Calculations on titanium oxide (TiO2) (P3_221) ((11-20) in-plane biaxial strain of +2.4%) with DFT-PBEsol (remark: doubtful) yield a hole effective mass m_h* harmonically averaged over directions of 1.676 mₑ. Experiment gives unstrained TiO2 (anatase, I41/amd) a hole mass of 0.8 m_e (298 K).
Calculations on sodium strontium calcium phosphide (Na5SrCaP3) (I-4m2) with DFT-PBE yield a hole effective mass m_h* harmonically averaged over directions of 0.848 mₑ.
Calculations on Li2LaIn (Fm-3m) with DFT-PBE yield a volume per atom of 22.6 Å3/atom.
Calculations on ordered Ta1.5Nb0.5O5 (Amm2) (at 4.5 gigapascals) with DFT-PBEsol yield a lowest ω_opt(Γ) (< 0 if imaginary) of 17.35 cm-1.
With DFT-PBE, we obtain for strontium zirconium ruthenium oxide (Sr2ZrRuO6) (C2/m) (+3% [100] uniaxial strain) a longest O bond length in the first coordination shell of 2.115 Å and an average transverse strain of -0.871 %.
Calculations on Ga2 Ge1 Mg1 N4 (I-4) ((001) in-plane biaxial strain of +1.5%) with DFT-PBEsol yield a cell parameter a of 4.572 Å, a lattice parameter c of 8.946 Å, a crystal density of 5.194 g/cm3, an average nearest-neighbor distance of 1.928 Å, a minimum first-shell coordination distance d_min of Ge of 1.888 Å and a longest Ge bond length in the first coordination shell of 1.888 Å.
With DFT-PBEsol, we obtain for indium gallium aluminum oxide (InGa2AlO6) (Cm) (+2% [010] uniaxial strain) (remark: doubtful) a hole effective mass m_h* harmonically averaged over directions of 2.878 mₑ.
Calculations on CdMgSe2 (Cm) (on the lattice of CdMnSe2) with DFT-PBEsol yield a conduction-band effective mass of 0.13 mₑ.
Calculations on cadmium zinc selenide (CdZn2Se3) (P3m1) with DFT-PBEsol yield a volume per atom of 24.7 Å3/atom.
With DFT-PBEsol, we obtain for Ga2 In2 P3 Sb1 (Amm2) a bulk modulus B of 64 GPa.
With DFT-r2SCAN, we obtain for chalcopyrite-type ZnSiP2 a crystal density of 3.418 g/cm3, an average nearest-neighbor distance of 2.280 Å, a cell parameter a of 5.374 Å, a lattice parameter c of 10.46 Å and a ⟨d⟩ from the Si site to its 4 NNs of 2.253 Å. In experiments on ZnSiP2 (I-42d), the density is 3.39 g/cm³ (X-ray) and a = 5.399 Å.
With DFT-r2SCAN, we obtain for Hg6Se3TeS2 (P2) a crystal density of 8.221 g/cm3, an average nearest-neighbor distance of 2.487 Å, a cell parameter a of 7.567 Å, a length of lattice vector b of 4.390 Å, a lattice parameter c of 10.01 Å and an interaxial angle β in the conventional cell of 97.43 deg.
With rSCAN, we obtain for ordered W0.25Mo0.75Te2 (P-6m2) a calculated bandgap energy of 0.82 eV.
Calculations on barium zirconium titanium oxide (Ba2ZrTiO6) (P4mm) ((001) in-plane biaxial strain of -3%) with DFT-PBEsol (remark: without LO-TO splitting) yield a maximum zone-center phonon frequency (no LO-TO splitting) of 845 cm-1.
With PBE0, we obtain for Ge1 O4 Ti1 (F-43m) (same cell size and shape as SiGeO4) a calculated minimum direct band gap of 7.886 eV.
With DFT-PBEsol, we obtain for naquite (FeSi) (-1.5% [111] uniaxial strain) a volume per atom of 10.6 Å3/atom.